DFT results

Within GFN1-xTB (tight binding), S3SeTiW (P3m1, #156) (remark: doubtful: it relaxed to a cell whose proportions differ from the given one's by over 8%) is found to have a calculated E_gap of 0.00 eV.
SeTe3TiZr (P3m1, #156) (lattice fixed to that of TiMoSeTe3) was studied in r²SCAN+rVV10, where its average distance from each atom to its closest neighbor equals 2.730 Å and its average Zr-site bond length (6 nearest neighbors) equals 2.761 Å.